Simulation summary

Formula & Symmetry & Case & Theory & Phonon contribution to the basal-plane electrical resistivity at room temperature [μΩ-cm] & e-ph resistivity at room temperature (I ∥ c) [μΩ-cm] & λ & Electron mean free path at room temperature [nm] \\
\hline
PtAgCu & I4mm & on the lattice of AuAgCu & r²SCAN & 4.115 & 5.482 & 0.193 & 22.66 \\